We ran HSE06 ΔSCF on r2SCAN+rVV10 geometries on a surface Zn atom (bonded to O and 2 F, and to Cl of the adsorbate; 0.1 Å below the adsorbate-free surface's top heavy atom) beside reacted TaCl5 (split into Cl4Ta (on F, O and Zn) and Cl (on Zn)) on fluorinated wurtzite ZnO(10-10), with 11.9 F per nm² (coverage 0.75 per nm²) (remark: its lab check passed, but had no case like this; the surface is metastable, as it has a lower form; other products may be lower) and found that its core-level Zn 2p3/2 binding-energy shift (relative to the substrate's own line) is 1.22 eV.

We ran PBEsol ΔSCF on r2SCAN+rVV10 geometries on a Zn atom (bonded to 7 Al of the surface) of the adsorbed product of the step ZnEt* → Zn* + Et* (earlier: ZnEt2 dissociates at its bond to Et) on bare Al(111) (coverage 0.91 per nm²) (remark: not checked against measurements; the product may have lower forms) and found that its core-level Zn 2p3/2 binding-energy shift (relative to Zn bonded to 2 C in gaseous ZnEt2, after adding the adsorbate-free surface's work function) is -2.64 eV.

We ran RPBE ΔSCF on r2SCAN+rVV10 geometries on a Zn atom (in C2H5Zn; bonded to C, and to 4 Cu of the surface) of the adsorbed product of the step ZnEt2 → ZnEt* + Et* on bare Cu(100) (coverage 0.99 per nm²) (remark: not checked against measurements; the product may have lower forms) and found that its core-level Zn 2p3/2 binding-energy shift (relative to Zn bonded to 2 C in gaseous ZnEt2, after adding the adsorbate-free surface's work function) is -2.73 eV.

We ran HSE06 ΔSCF on r2SCAN+rVV10 geometries on a Zn atom (in a molecule with no bond to the surface; bonded to 2 C) of intact adsorbed ZnEt2 on α-cristobalite SiO2(101) with 2.4 OSiMe3 and 2.4 OH per nm² (coverage 0.61 per nm²) (remark: not checked against measurements; one of several forms of this termination) and found that its core-level Zn 2p3/2 binding-energy shift (relative to Zn bonded to 2 C in gaseous ZnEt2) is -1.64 eV.

We ran r2SCAN ΔSCF on r2SCAN+rVV10 geometries on a Zn atom (in CH3Zn; bonded to C, and to 3 Co of the surface) of reacted ZnMe2 (split into CH3Zn (on Co) and CH3 (on Co)) on clean Co(0001) surface (coverage 1.19 per nm²) (remark: not checked against measurements; other products may be lower) and found that its core-level Zn 2p3/2 binding-energy shift (relative to Zn bonded to 2 C in gaseous ZnMe2, after adding the adsorbate-free surface's work function) is -2.49 eV, its initial-state part of the Zn 2p3/2 shift (relative to Zn bonded to 2 C in gaseous ZnMe2, after adding the adsorbate-free surface's work function) is 0.71 eV and its final-state (screening) part of the Zn 2p3/2 shift (relative to Zn bonded to 2 C in gaseous ZnMe2, after adding the adsorbate-free surface's work function) is -3.20 eV.